{"formula": "one additional C atom incorporated in an amorphous Ru37Ta37N26 matrix", "case": "mean over cells, at the most stable site", "xc": "DFT-r2SCAN", "remark": "a learned potential made the glass", "distance from C to the nearest host atom [Å]": 2.06, "coordination number of C": 6}